Computed values

Crystal  Case  Method  Remark  Lower bound of the common logarithm of the bare Si to Al2O3 uptake-rate ratio at T = 600 °C  Upper bound of log₁₀ of the uptake rate on bare silicon relative to Al2O3 at 600 °C
bare (100)-oriented Si substrate with p(2×2)-ordered buckled dimers vs. an a-Al2O3 substrate with 7.2 surface OH groups/nm²  initial uptake of BCl3 with no inhibitor, precursor supplied at 10 Pa  transition-state theory on HSE06-D3(BJ)//r²SCAN+rVV10 (no better than guessing on published processes)  r2SCAN+rVV10 missed its lab check on sticking probabilities; first steps on ideal surfaces, not a film's selectivity; one patch of a glass that a learned potential made; the limits are for a further step that takes 1 s or no time; the slab has a lower form; this approach missed its lab check on selectivity; uptake on bare Si may be too high  -2.5  0.0